Simulation summary

We ran optB86b-vdW on ZrOSe (P4/nmm) and found that its total magnetic moment per atom is 0.00 Bohr magnetons per atom.
When Ba2La5Cu12 (P6/mmm) is calculated with r²SCAN, the total magnetic moment per atom is 0.00 Bohr magnetons per atom.
When LiYTe₂ (P3̄m1) is calculated with r²SCAN+rVV10, the total magnetic moment per atom is 0.00 Bohr magnetons per atom.
When KLiO (Cmce) is calculated with optB86b-vdW, the total magnetic moment per atom is 0.00 Bohr magnetons per atom.
When BaPbSnF₆ (Cmcm) is calculated with r²SCAN+rVV10, the total magnetic moment per atom is 0.00 Bohr magnetons per atom.
When antiperovskite La3InO (Pm-3m) is calculated with r²SCAN (remark: the magnetic order is undecided), the total magnetic moment per atom is 0.04 Bohr magnetons per atom.
We ran PBE on BaPtGe (P2₁3) and found that its total magnetic moment per atom is 0.00 Bohr magnetons per atom.
When CeAlSi₂ (P3̄m1) is calculated with r²SCAN (remark: the magnetic order is undecided), the total magnetic moment per atom is 0.00 Bohr magnetons per atom.
We ran r²SCAN on KAgF₂ (R3̄m) and found that its total magnetic moment per atom is 0.00 Bohr magnetons per atom.
We ran r²SCAN on corundum-type Mg₄Ta₂O₉ and found that its total magnetic moment per atom is 0.00 Bohr magnetons per atom.
When Tl2BaXeSe2 (R-3m) is calculated with r²SCAN+rVV10, the total magnetic moment per atom is 0.00 Bohr magnetons per atom.
We ran r²SCAN+rVV10 on KPd₂AlBi (I4/mmm) and found that its total magnetic moment per atom is 0.00 Bohr magnetons per atom.
We ran r²SCAN+U on KMnO₄ (Pnma) and found that its total magnetic moment per atom is 0.00 Bohr magnetons per atom.
When PaBO₄ (I4₁/amd) is calculated with r²SCAN, the total magnetic moment per atom is 0.00 Bohr magnetons per atom.
We ran r²SCAN on Sc₂Ni₂PbBi (P4̄m2) and found that its total magnetic moment per atom is 0.00 Bohr magnetons per atom.
When Cu2ICl (P4/nmm) is calculated with r²SCAN+D4, the total magnetic moment per atom is 0.00 Bohr magnetons per atom.
We ran r²SCAN on GdNiGe (Pnma) and found that its total magnetic moment per atom is 0.00 Bohr magnetons per atom.
When MoMnP (Pnma) is calculated with r²SCAN, the total magnetic moment per atom is 0.00 Bohr magnetons per atom.
When La₂RuPt (Pm3̄m) is calculated with r²SCAN, the total magnetic moment per atom is 0.00 Bohr magnetons per atom.
When CaYOF₃ (R3m) is calculated with r²SCAN, the total magnetic moment per atom is 0.00 Bohr magnetons per atom.
When RbNaGe2O3 (R32) is calculated with r²SCAN, the total magnetic moment per atom is 0.00 Bohr magnetons per atom.
When CdP₂O₆ (I4̄) is calculated with r²SCAN, the total magnetic moment per atom is 0.00 Bohr magnetons per atom.
We ran r²SCAN+rVV10 on TlAl₄As₃S₂ (I4₁md) and found that its total magnetic moment per atom is 0.00 Bohr magnetons per atom.
We ran PBEsol on NbRuAs (Pnma) and found that its total magnetic moment per atom is 0.00 Bohr magnetons per atom.
When MgPoO₃ (R3̄) is calculated with r²SCAN, the total magnetic moment per atom is 0.00 Bohr magnetons per atom.
When WP₂ (C2/m) is calculated with r²SCAN, the total magnetic moment per atom is 0.00 Bohr magnetons per atom.
We ran r²SCAN on LaCu₂P₂ (P4/nmm) and found that its total magnetic moment per atom is 0.00 Bohr magnetons per atom.
We ran r²SCAN on K₃VMo₃O₁₃·2H₂O (C2/m) and found that its total magnetic moment per atom is 0.00 Bohr magnetons per atom.
We ran r²SCAN+rVV10 on UO₂(SO₄) (P1̄) and found that its total magnetic moment per atom is 0.00 Bohr magnetons per atom.
We ran r²SCAN on NaNb2Se4 (P-3m1) and found that its total magnetic moment per atom is 0.00 Bohr magnetons per atom.
When Na₂LiAu₃ (P6₃/mmc) is calculated with r²SCAN, the total magnetic moment per atom is 0.00 Bohr magnetons per atom.
We ran PBE on AcSb (Fm3̄m) and found that its total magnetic moment per atom is 0.00 Bohr magnetons per atom.